DFT results

We ran ωB97M-V//ωB97X-D3(BJ) on gaseous Ni(CO)3 (name: tricarbonylnickel) and found that its adiabatic EA is 0.89 eV.

When the band of the Ru-C stretch of CH bonded to two C and Ru (2 modes per cell) at the reacting site before the step O-Ru(EtCp)* + N2H4 → O-Ru(NHNH2)* + EtCpH (earlier: Ru(EtCp)(dmpd) binds at O-H and loses dmpd as Hdmpd; dmpd = 2,4-dimethylpentadienyl) on α-cristobalite SiO2(101) slab bearing 4.9 single silanols (≡Si-OH) per square nanometer of surface (in-plane cell area of 1.6 nm²) is calculated with rev-vdW-DF2 (remark: not checked against measurements; less sure, as it couples to atoms that were held), the IR intensity per cell with the field normal to the surface is 7.7 km/mol.

We ran r2SCAN+rVV10 on a normal Si-Si linkage near the interface of Si-lattice-matched strained Si0.75Ge0.25(001) with SiO2 (1.5 Å into the Si0.75Ge0.25 from interface 1, total charge 0, reaction: Si-Si + HF → Si-F + H-Si) (remark: one path at one site in one model; not checked against measurements) and found that its EIS − E(site⁰) − E(HF, gas) is 1.18 eV, its ETS relative to neutral site + HF(g) is 1.29 eV and its energy of the reaction-path end point relative to the neutral site and HF at infinite separation is -0.51 eV.

We ran rev-vdW-DF2 on a bilayer of BiTeCl (Cl-Bi-Te from the bottom) on BiTeCl (Te-Bi-Cl from the bottom) sliding from AbC AbC to AbC BcA stacking (stacking sequence read from the bottom up, capital letters denote anions) (remark: not checked against measurements; sensitive to the choice of valence shells) and found that its interlayer binding energy (in AbC BcA stacking) is 12.29 meV/Å², its energy barrier for sliding out of AbC BcA stacking is 26.87 meV per unit cell, its sliding barrier per area (out of AbC BcA stacking) is 1.718 meV/Å², its sliding barrier starting from the AbC AbC stacking configuration is 21.26 meV per unit cell and its peak interlayer shear stress (out of AbC BcA stacking) is 349 MPa.